Computed values

crystal & space group & case & method & remark & result \\
\hline
amorphous In-Ga-O with In:Ga = 2:1 & - & O atom (bonded to 3 In and 1 Ga; 3.50 Å from the defect) at interstitial H (charge -1; as a hydroxyl; nearest metals In at 2.4 Å, Ga at 2.4 Å, In at 2.6 Å, In at 2.6 Å and In at 3.1 Å) & HSE06 on r²SCAN geometries & such values missed their lab check; a learned potential made the glass; metals trap two of the electrons, and in HSE06 such forms are almost never as stable as charge +1; includes a lasting rearrangement of the glass & ¹⁷O NMR quadrupolar coupling parameter C_Q 1.98 MHz \\
Cu & Fm-3m & Ru-Ti pair (Ru on Cu's site and Ti on Cu's site), 108-site supercell, 4.40 Å apart, on lattice sites 4.37 Å apart, sharing 2 host neighbours & PBEsol on rescaled r²SCAN geometries & the same calculation in r2SCAN missed its lab check on indium's pairs in Cu and Ag; the interaction reaches far, so further shells and periodic images may matter & binding energy of the complex (positive if association is favoured) 0.093 eV \\
gaseous MgCp(CF3) & - & name: (cyclopentadienyl)(trifluoromethyl)magnesium & ωB97X-D3(BJ) & - & center-to-ligand d$_{min}$(Mg–C) 2.135 Å; center-to-ligand d$_{max}$(Mg–C) 2.293 Å; C–Mg–Ct angle (Ct = cyclopentadienyl centroid) 180 ° \\
reaction Ni(CH2CHCH2)Cp(g) + 3 CH3CH2OH(g) → Ni(s) + 8/3 CH3CHCH2(g) + 3 CH3CHO(g) & - & - & ωB97M(2) with measured sublimation enthalpies & the same calculation in ωB97M-V missed its lab check & reaction enthalpy at 298 K 1.55 eV \\